Calculations on a Cd dopant on a Zr site in monoclinic ZrO2 (P2_1/c) (total spin moment of 1 μB in the +1 charge state and 0 μB in the 0 charge state) with r²SCAN (remark: the same atoms are lower as another defect; the host itself traps this carrier about as well; this method missed its lab check) yield a transition level above valence band (+1/0) of 0.08 eV and a transition level below conduction band (+1/0) of 4.07 eV.
With DD-r2SCAN, we obtain for Te on As's site next to a vacancy of As in zinc-blende GaAs (F-43m) (net spin 0 μB at charge +2 and 1 μB at charge +1) (remark: one charge is never the lowest (negative U)) a transition level above valence band (+2/+1) of 0.61 eV and a transition level below conduction band (+2/+1) of 0.74 eV.
Calculations on a Bi dopant on a P site in cubic indium aluminum phosphide (InAl3P4) (P-43m) (atomically ordered alloy) with HSE (remark: spin-orbit coupling matters here, and is left out; the host's gap may be too narrow) yield a transition level above valence band (+1/0) of 0.22 eV and a transition level below conduction band (+1/0) of 2.18 eV.
With HSE, we obtain for a defect pair of an Al vacancy defect and a C dopant on a N site in wurtzite AlN (P6_3mc) (total spin moment of 1 μB in the -1 charge state and 0 μB in the -2 charge state) (remark: one charge is never the lowest (negative U)) a transition level above valence band (-1/-2) of 2.39 eV and a transition level below conduction band (-1/-2) of 3.21 eV.
Calculations on a defect pair of a C self-interstitial and a C self-interstitial in 4H-SiC (total spin moment of 0 μB in the +2 charge state and 1 μB in the +1 charge state) with r²SCAN (remark: this method missed its lab check) yield a transition level above valence band (+2/+1) of 0.06 eV and a transition level below conduction band (+2/+1) of 2.55 eV.
With HISS, we obtain for Mo on Sn's site in rutile SnO2 (P42/mnm) (net spin 0 μB at charge +2 and 1 μB at charge +1) (remark: this method missed its lab check) a transition level above valence band (+2/+1) of 1.48 eV and a transition level below conduction band (+2/+1) of 2.57 eV.
With DD-r2SCAN, we obtain for a defect pair of an O vacancy defect and a B dopant on a Si site in sinoite (Si2N2O) (most favourable atomic arrangement for each defect charge) (remark: not checked against measurements) a transition level above valence band (+1/0) of 3.60 eV, a pressure coefficient of the transition level's height above the valence band (+1/0) of -4 meV/GPa and a pressure coefficient of the transition level's depth below the conduction band (+1/0) of 67 meV/GPa.
With HSE, we obtain for a defect pair of a substitutional Al impurity and a substitutional Al impurity in diamond (C) (most favourable atomic arrangement for each defect charge) a transition level above valence band (+1/0) of 0.54 eV, a pressure coefficient of the transition level's height above the valence band (+1/0) of 2 meV/GPa and a pressure coefficient of the transition level's depth below the conduction band (+1/0) of 3 meV/GPa.
With HSE, we obtain for Cd on Al's site in Ga3AlP4 (P-43m) (an ordered alloy) (remark: may be too deep; not checked against measurements) a transition level above valence band (0/-1) of 0.31 eV and a transition level below conduction band (0/-1) of 1.97 eV.
Calculations on C on O's site in Cu2O (Pn-3m) with r2SCAN with HSE06 band edges (remark: spin-orbit coupling matters here, and is left out; a charge may not be stable) yield a transition level above valence band (+1/0) of 0.53 eV and a transition level below conduction band (+1/0) of 1.51 eV.
With rev-vdW-DF2, we obtain for an adatom of N on free-standing monolayer ZrNCl (β) (remark: the same atoms are lower as another defect; such values missed their lab check) a transition level above valence band (+1/0) of 0.00 eV, a transition level below conduction band (+1/0) of 1.92 eV and a transition level relative to the vacuum level (+1/0) of -6.88 eV.
Calculations on freestanding 1T-ZrSe2 monolayer with one N adatom with dielectric-dependent range-separated hybrid r2SCAN (remark: the same atoms are lower as another defect; such values missed their lab check) yield a transition level above valence band (+1/0) of 0.70 eV, a transition level below conduction band (+1/0) of 1.12 eV and a transition level relative to the vacuum level (+1/0) of -5.79 eV.